Calculated properties

amorphous-phase InGaZnO4, O atom (bonded to 2 In, 1 Ga and 1 Zn; 2.99 Å from the defect) at an O vacancy with one H 4.0 Å away (charge -1; as H on metal; the missing O was bonded to 1 In, 1 Ga and 1 Zn; the metals nearest to the vacant site are Ga at 1.4 Å, In at 1.7 Å, Zn at 2.2 Å, Zn at 3.3 Å and In at 3.5 Å); r²SCAN (remark: such values missed their lab check; a learned potential made the glass; metals trap two of the electrons, and in HSE06 such forms are almost never as stable as charge +1); ¹⁷O NMR quadrupolar coupling parameter C_Q -1.38 MHz; electric-field-gradient (EFG) asymmetry η 0.38
In-Ga-Zn oxide (amorphous, 1:4:1 metal atomic ratio), O atom (bonded to 3 Ga at 1.82 to 1.93 Å), undefected host, quenched structure no. 8; HSE06 on r2SCAN geometries (remark: such values missed their lab check; a learned potential made the glass); ¹⁷O NMR quadrupolar coupling parameter C_Q 4.96 MHz